formula; space group; method; modulus of rigidity (G) [GPa]; Young's modulus [GPa]
Zr12Co15Al32; P4/mmm; DFT-r2SCAN; 101; 243
hexagonal Ra2ZnTeO6; P63mc, No. 186; DFT-r2SCAN; 53; 135
tetragonal KNa2PO4; I-42m, No. 121; DFT-r2SCAN; 26; 66
orthorhombic ZrCoGa2Al3; Cmmm, No. 65; DFT-r2SCAN; 80; 196